Computed values

| Compound | System | Method | Remark | Result |
|---|---|---|---|---|
| amorphous In-Ga-Zn oxide (In:Ga:Zn = 1:3:2) | O atom (bonded to 1 In, 1 Ga and 2 Zn at 1.90 to 2.16 Å), defect-free, quenched sample 5 | HSE06 on r²SCAN geometries | such values missed their lab check; a learned potential made the glass | ¹⁷O quadrupolar coupling constant C_Q 3.13 MHz |
| tetragonal (P42/nmc) ZrO2 with Zn on 3.12% of the cation sites and Mo on 3.12% of the cation sites | stress-free, one quasi-random Zr30ZnMoO64 cell | DFT-LDA | not checked against measurements | mean high-frequency relative permittivity 5.66 |